Calculated properties

We ran r²SCAN+rVV10//rev-vdW-DF2 on the reaction Ir(MeCp)(cod)* + O* → Ir(cod)* + cyclo[C(CH3)(O)CHCHCHCH]* on Ir(211) precovered with 7.7 O per nm² (1.82 nm² cell, cod: 1,5-cyclooctadiene) (remark: the same calculation in rev-vdW-DF2 missed its lab check on clean surfaces' barriers; an adsorbed state may be short-lived; the path may rise further; the barrier may be too low, as DFT didn't follow the whole path; only an estimate, as no saddle converged) and found that its activation barrier with respect to the separately adsorbed reactants is 1.90 eV. We ran RPBE//rev-vdW-DF2 on the reaction Ru(dmpd)* + O* → Ru* + CH3C(CH2)CHC(CH3)CH2O* on Ru(10-11) (dmpd: 2,4-dimethylpentadienyl) (remark: the saddle is only one stage's, and another may be higher; a much lower path may exist; DFT didn't follow the whole path) and found that its activation barrier with respect to the separately adsorbed reactants is 3.04 eV.